First-principles data

Q: What does r2SCAN+U give for Zn2Fe(PO4)2·4H2O [P2_1/c]?
A: The electrons per atom (filled shells, P 3p) is 1.0, the band centre from the valence band top (filled shells, P 3p) is -6.64 eV, the electrons per atom (filled shells, O 2p) is 5.1 and the band centre from the valence band top (filled shells, O 2p) is -4.86 eV.

Q: What does r2SCAN give for Ga1 In1 Mg5 [C2/c]?
A: The electrons per atom (filled shells, Ga 4p) is 3.5 and the band centre from the Fermi level (filled shells, Ga 4p) is -2.51 eV.

Task: estimate the r2SCAN+U+rVV10 result for Cd1 Cl6 Tl1 V1 [C2/c].
Answer: electrons per atom (filled shells, Tl 6s) 2.0, band centre from the valence band top (filled shells, Tl 6s) -2.96 eV, electrons per atom (filled shells, Tl 6p) 0.7, electrons per atom (filled shells, Cd 4d) 10, band centre from the valence band top (filled shells, Cd 4d) -7.23 eV and electrons per atom (filled shells, V 3d) 3.4

Q: What does r2SCAN give for CaSi(PO4)2 [C2/m]?
A: The electrons per atom (filled shells, Si 3p) is 1.0, the band centre from the valence band top (filled shells, Si 3p) is -7.38 eV, the electrons per atom (filled shells, P 3p) is 1.1, the band centre from the valence band top (filled shells, P 3p) is -5.66 eV, the electrons per atom (filled shells, O 2p) is 5.1 and the band centre from the valence band top (filled shells, O 2p) is -3.24 eV.

Q: What does r2SCAN give for As1 P1 S2 Zr2 [Imm2]?
A: The electrons per atom (filled shells, Zr 4d) is 2.8, the electrons per atom (filled shells, As 4s) is 1.6, the band centre from the Fermi level (filled shells, As 4s) is -10.79 eV, the electrons per atom (filled shells, As 4p) is 3.5, the band centre from the Fermi level (filled shells, As 4p) is -2.92 eV and the electrons per atom (filled shells, P 3p) is 3.6.

Task: estimate the r2SCAN+rVV10 result for As1 La3 N1 [C2/m].
Answer: electrons per atom (filled shells, La 5d) 1.9, band centre from the Fermi level (filled shells, La 5d) -2.26 eV, electrons per atom (filled shells, La 4f) 0.2, band centre from the Fermi level (filled shells, La 4f) -2.17 eV, electrons per atom (filled shells, As 4s) 1.5 and band centre from the Fermi level (filled shells, As 4s) -10.60 eV

Task: estimate the r2SCAN result for Mn2 Te3 [P6_3/mcm].
Answer: electrons per atom (filled shells, Mn 3d) 5.4, band centre from the Fermi level (filled shells, Mn 3d) -3.69 eV, electrons per atom (filled shells, Te 5s) 1.9, band centre from the Fermi level (filled shells, Te 5s) -11.37 eV, electrons per atom (filled shells, Te 5p) 4.6 and band centre from the Fermi level (filled shells, Te 5p) -2.92 eV

Q: What does r2SCAN give for F9 Ga2 Tl1 [P321]?
A: The electrons per atom (filled shells, Tl 6s) is 0.6, the band centre from the valence band top (filled shells, Tl 6s) is -4.50 eV, the electrons per atom (filled shells, Tl 6p) is 0.5, the band centre from the valence band top (filled shells, Tl 6p) is -2.30 eV, the electrons per atom (filled shells, Ga 4s) is 0.4 and the band centre from the valence band top (filled shells, Ga 4s) is -4.97 eV.

Task: estimate the r2SCAN result for Cu1 Ga1 Sc1 [P6_3/mmc].
Answer: electrons per atom (filled shells, Sc 3d) 1.8, band centre from the Fermi level (filled shells, Sc 3d) -2.06 eV, electrons per atom (filled shells, Cu 3d) 9.7, band centre from the Fermi level (filled shells, Cu 3d) -3.45 eV, electrons per atom (filled shells, Ga 4s) 1.3 and band centre from the Fermi level (filled shells, Ga 4s) -6.74 eV

Task: estimate the r2SCAN+U result for La2NiAlO6 [C2/m].
Answer: electrons per atom (filled shells, La 5d) 1.1, band centre from the valence band top (filled shells, La 5d) -2.84 eV, electrons per atom (filled shells, La 4f) 0.2, band centre from the valence band top (filled shells, La 4f) -1.92 eV, electrons per atom (filled shells, Ni 3d) 8.0 and band centre from the valence band top (filled shells, Ni 3d) -3.49 eV

Task: estimate the r2SCAN result for Ca2 Rh1 Zn1 [Amm2].
Answer: electrons per atom (filled shells, Rh 4d) 9.0, band centre from the Fermi level (filled shells, Rh 4d) -1.77 eV, electrons per atom (filled shells, Zn 3d) 10 and band centre from the Fermi level (filled shells, Zn 3d) -7.32 eV

Q: What does r2SCAN give for Y6Ga2Al [Immm]?
A: The electrons per atom (filled shells, Y 4d) is 1.9, the band centre from the Fermi level (filled shells, Y 4d) is -1.29 eV, the electrons per atom (filled shells, Ga 4s) is 1.1, the band centre from the Fermi level (filled shells, Ga 4s) is -6.27 eV, the electrons per atom (filled shells, Ga 4p) is 2.6 and the band centre from the Fermi level (filled shells, Ga 4p) is -1.66 eV.